formula  system  theory  remark  segregation energy at the most stable site, relative to a substitutional site in bulk Mo (negative = favorable segregation) [eV]
Rh at the Σ5 symmetric tilt grain boundary with [001] tilt axis and (310) GB plane in bcc Mo  one solute atom per 0.78 nm²  RPBE  the same calculation in r2SCAN missed its lab check  -0.81